| Crystal | Space group | System | Theory | Remark | Result |
|---|---|---|---|---|---|
| aqueous species AgCl(OH)⁻ | - | linear, S = 0 | ωB97M-V/SMD//B3LYP-D4 with 12 explicit outer waters | - | total IAO charge on the outer water molecules -0.35 e |
| quartz (silicon(IV) oxide) | P3₂21 | As dopant on a Si site paired with a B dopant on a Si site, charge +1, spin 1/2, about C1 symmetry, nucleus: O with 1 B at 1.49 Å and 1 Si at 1.70 Å, with the most spin | DD-PBE0 on HSE06 geometries | HSE06, which gave the structure, may spread the hole too far | isotropic ¹⁷O hyperfine constant A_iso -64.0 MHz; uniaxial hyperfine constant b of the oxygen-17 nucleus (A∥ = a + 2b) -103 MHz; nuclear quadrupole coupling constant of ¹⁷O 9.84 MHz; net spin within the atom's Voronoi cell 0.633 electrons |